Simulation summary

compound & symmetry & method & remark & calculated VBM–CBM gap [eV] \\
\hline
Cu$_3$TeS$_3$Br & #160 & HSE06 & - & 1.95 \\
GdOHS & #11 & HSE06 & - & 3.72 \\
TiNa$_4$S$_4$ & #114 & HSE06 & - & 3.39 \\
C$_{10}$H$_{14}$Cu$_2$I$_2$N$_4$Se$_2$ & #14 & HSE06 & - & 3.55 \\
C$_{14}$H$_{12}$BrNO & #4 & HSE06 & - & 3.77 \\
C14H28CoN2O16P4 & P-1 & HSE06 & - & 4.99 \\
Gd$_2$Ba$_3$O$_7$ & #139 & HSE06 & - & 0.00 \\
HoPr$_2$Cs$_3$Se$_6$ & #12 & HSE06 & 4f levels left out & 2.57 \\
InRh$_4$La$_2$Sb$_3$ & #115 & r2SCAN & - & 0.00 \\
Y$_6$CN$_2$S$_2$ & #12 & r2SCAN & - & 0.00 \\
CuPb$_2$KF$_8$ & #2 & HSE06 & - & 1.29 \\
MnLiCl$_3$ & #148 & HSE06 & - & 5.22 \\
GdI$_3$·9H$_2$O & #59 & HSE06 & - & 5.31 \\
Sn3Sb2Se & P21/c & r2SCAN+rVV10 & - & 0.00 \\
CsAlF$_4$ (cesium tetrafluoroaluminate) & #140 & HSE06 & - & 9.37 \\
Mn2(PO4)3 & R-3 & r2SCAN+U & - & 0.00 \\